[r²SCAN with semicore states] a-InGaZnO4 model prepared by cooling at 3 K/ps, O atom (bonded to 2 In and 1 Ga at 1.88 to 2.35 Å), pristine, quenched model 3 (remark: such values missed their lab check; a learned potential made the glass; the sign means little, as η is near 1): ¹⁷O QCC (C_Q) = 4.45 MHz